First-principles data

wurtzite Al0.67Sc0.33N with Ga on 16.7% of the cation sites, (0001) film at +1% biaxial strain, one quasi-random Al24Sc16Ga8N48 cell, uniform polarization reversal through the layered hexagonal structure / r2SCAN+rVV10 / V$_{TS}$ per cation 21.35 Å3 / c/a ratio at the saddle point 1.369 / theoretical band-gap energy (at the transition state) 1.92 eV
(2×2)-O/Ru(0001) (0.25 ML, hcp hollow), C atom (bonded to 2 H and 2 C; 1.5 Å above the adsorbate-free surface's top heavy atom) of intact adsorbed butanal, adsorbed at an areal density of 0.99/nm² / r2SCAN ΔSCF on r2SCAN+rVV10 geometries (remark: not checked against measurements) / core-level C 1s binding-energy shift (relative to C bonded to 2 H and 2 C in gaseous butanal, 1.52 and 1.52 Å from its heavy neighbours, after adding the adsorbate-free surface's work function) -1.41 eV / initial-state part of the C 1s shift (relative to C bonded to 2 H and 2 C in gaseous butanal, 1.52 and 1.52 Å from its heavy neighbours, after adding the adsorbate-free surface's work function) 1.35 eV / final-state (screening) part of the C 1s shift (relative to C bonded to 2 H and 2 C in gaseous butanal, 1.52 and 1.52 Å from its heavy neighbours, after adding the adsorbate-free surface's work function) -2.76 eV
the second intermediate in the aqueous cleavage of the B-N bond of B(OH)2-NHSiH3 (a cluster model of SiBN) by HF2⁻, 3 further explicit waters, etchant at 1 mol/L, associative path; at this point: adduct / B3LYP-D4/C-PCM / B-N bond distance (bond to the leaving group) 1.625 Å / new B–F bond length 1.436 Å / new bond–leaving group bond angle 105 degrees
gas-phase dissociative ionization e⁻ + SiCl(OEt) → SiCl⁺ + OEt + 2 e⁻ / r2SCAN-D4//ωB97X-D3(BJ) (remark: not checked against measurements; a structure keeps a stray imaginary mode) / 0 K thermochemical threshold energy 12.02 eV
gas-phase reaction Sn(acnac)2 → Sn(acnac) + acnac, acnac: 4-methylamino-3-penten-2-onato / r2SCAN-D4//PBE0-D3(BJ) (remark: not checked against measurements) / reaction enthalpy for bond cleavage at 298 K 312.0 kJ/mol
monoclinic (P21/c) ZrO2 with Zn on 3.12% of the cation sites and Mo on 3.12% of the cation sites, stress-free, one quasi-random Zr30ZnMoO64 cell / DFT-LDA (remark: not checked against measurements) / theoretical band-gap energy (counting any defect levels) 1.68 eV
gaseous TiF2(NH2), name: amidodifluorotitanium / r2SCAN-D4//ωB97X-D3(BJ) (remark: not checked against measurements; a ground state's spin is unsure) / adiabatic electron affinity EA_ad 0.41 eV / vertical detachment energy of the anion 0.89 eV
bilayer of MoSSe (S-Mo-Se from the bottom) on WSe2 sliding from AbA BcB to AbA CaC stacking, registry given bottom first, anions in caps, strained to a shared lattice constant a / r2SCAN+rVV10 (remark: not checked against measurements) / lattice parameter a 3.269 Å / in-plane biaxial strain of the WSe$_{2}$ layer -1.04 % / biaxial strain of the MoSSe (S-Mo-Se from the bottom) layer 1.03 % / magnitude of the electrostatic potential step across a lone MoSSe layer on this lattice 0.732 V / change in the vacuum-to-vacuum electric potential difference, top minus bottom 114.7 mV / 2D switchable OOP polarization (half the absolute change in dipole moment per area) 0.508 pC/m
breakdown of NH$_{2}$NH already adsorbed on molybdenum (110) into NH$_{2}$* and NH* / RPBE//rev-vdW-DF2 (remark: not checked against measurements) / ΔE$_{rxn}$ (species adsorbed separately) -2.26 eV
non-crystalline In–Ga–Zn oxide with [In]:[Ga]:[Zn] = 4:1:1, O atom (bonded to 3 In and 1 Ga at 1.91 to 2.21 Å), defect-free quenched configuration #1 / HSE06 on r2SCAN geometries (remark: such values missed their lab check; a learned potential made the glass) / oxygen-17 quadrupolar coupling C_Q 1.68 MHz
β-Si$_{3}$N$_{4}$ (P6$_{3}$/m, no. 176), nitrogen-on-silicon antisite defect, net spin moment: 1 μB for charge -2, 0 μB for charge -3 / HISS + one-dimensional multiphonon theory with HSE06 coupling (remark: from an extrapolated curve; other routes probably dominate; depends on where the coupling is taken; such values missed their lab check badly, and real capture can be far faster) / direct NMP hole capture cross section, 300 K, charge state -3 3e-19 cm²
reduced-density amorphous InGaZnO$_{4}$ (ρ = 5.24 g cm⁻³), Ga atom (neighbours O at 1.83, 1.86 and 1.96 Å; H at 1.55 Å; nearest metal Ga at 3.06 Å; 1.55 Å from the defect) at an O vacancy holding one H (charge -1; as H on metal; the missing O was bonded to 2 Ga and 1 Zn; nearest metals Ga at 2.0 Å, Ga at 2.2 Å, In at 2.6 Å, Zn at 2.6 Å and Ga at 3.3 Å) / HSE06 ΔSCF on r2SCAN geometries (remark: not checked against measurements; a learned potential made the glass; it may ionize in a larger cell; metals trap two of the electrons, and in HSE06 such forms are almost never as stable as charge +1; without the cell's charged background, about 0.2 eV higher per unit of positive charge) / E$_{B}$(Ga 2p) − ⟨E$_{B}$(Ga 2p, defect-free film)⟩ -0.41 eV
F_O in amorphous In-Ga-Zn-O (In:Ga:Zn = 1:3:2), where the host O had one 1.87 Å bond to Ga and two bonds to In of 2.07 and 2.07 Å / HSE06 (relaxed in HSE06) (remark: a learned potential made the glass; not checked against measurements; one site in one model; the ion has left its site, so it's more like an interstitial near a neutral vacancy) / transition level (+1/−1) below E$_{c}$ -0.25 eV
dissociative electron attachment to gas-phase SiCl$_{3}$(NH$_{2}$) producing SiCl$_{3}$⁻ and NH$_{2}$ / r2SCAN-D4//ωB97X-D3(BJ) (remark: not checked against measurements) / 0 K thermochemical threshold energy 1.67 eV
InGaZnO4 (R3m) with Si on 25% of the Zn sites (3.1×10²¹ cm⁻³), crystal with Ga and Zn in separate layers, periodic array of neutral dopants, at the undoped r2SCAN lattice, no spin-orbit coupling / HSE06 on r2SCAN geometries (remark: not checked against measurements) / number of free electrons per dopant atom 2 / theoretical undoped host band gap 2.996 eV
gas-phase reaction P(tBu)3 → P(tBu)2 + tBu / PBE0-D3(BJ) / d(P-C) to the leaving ligand in the reactant 1.910 Å / total Wiberg-Mayer bond order to the dissociating ligand 0.92 / relaxed force constant of the breaking bond 208 N/m / Bader charge of the leaving ligand in the reactant -0.37 e / non-ZPE-corrected dissociation energy to fragments in their unrelaxed geometries 293 kJ/mol